With rev-vdW-DF2//r2SCAN+rVV10, we obtain for the reaction [C2H4S2]H* + HfCl4 → [C2H4S2]HfCl3* + HCl at a full inhibitor layer of 1,2-ethanedithiol (bound by ethanedithiol + NH2* → C2H5S2* + NH3; 3.4 per nm²) on amorphous Si3N4 surface with 4.3 NH2 nm⁻² and 4.3 NH nm⁻² (1.16 nm² supercell) (remark: not checked against measurements; its edge-sharing tetrahedra may be unusually reactive; one patch of a glass that a learned potential made; the reference layer relaxed to a lower form; the slab has a lower form) a transition-state energy (relative to the separated reactants) of -0.04 eV, an activation barrier (from the adsorbed state) of 1.05 eV, a reaction energy (from the separated reactants to the adsorbed products) of -0.09 eV and a reaction energy (from the separated reactants to the separated products) of 0.10 eV.
Calculations on the reaction Ru(chd)(CO)3 → RuC9H8O3* (in which its Ru-C bond parts; Ru(chd)(CO)3 = tricarbonyl(1,3-cyclohexadiene)ruthenium) on clean platinum (111) surface (1.07 nm² supercell) with optB88-vdW//r2SCAN+rVV10 (remark: r2SCAN+rVV10 missed its lab check on barriers; its electronic state is in doubt; the saddle may be that of another motion) yield a transition-state energy (relative to the separated reactants) of -0.68 eV.
With r2SCAN+rVV10, we obtain for the reaction AlEt3 → AlEt2* + Et* (AlEt3 = triethylaluminium) at a full inhibitor layer of (dimethylamino)trimethylsilane (bound by SiMe3(NMe2) → SiC5H14N* + ½ H2; 1.9 per nm²), less one molecule per cell, on clean ruthenium (0001) surface (1.57 nm² supercell) (remark: not checked against measurements) a transition-state energy (relative to the separated reactants) of -2.39 eV and an activation barrier (from the adsorbed state) of 0.11 eV.
Calculations on the reaction O-H* + Hf(MeCp)2Me(OMe) → O-Hf(MeCp)2(OMe)* + CH4 (Hf(MeCp)2Me(OMe) = methoxo(methyl)bis(methylcyclopentadienyl)hafnium) at a full inhibitor layer of aniline (bound by aniline + OH* → C6H6N* + H2O; 4.2 per nm²) on amorphous HfO2 with 6.7 OH/nm² (1.19 nm² supercell) with rev-vdW-DF2//r2SCAN+rVV10 (remark: not checked against measurements; a surface atom is drawn up, over an unknown barrier; from a constrained structure, not a true saddle; one patch of a glass that a learned potential made) yield a transition-state energy (relative to the separated reactants) of 2.88 eV, an activation barrier (from the adsorbed state) of 3.57 eV and a shift of the transition-state energy by the inhibitor (inhibited less uninhibited surface, each at its best site) of 3.28 eV.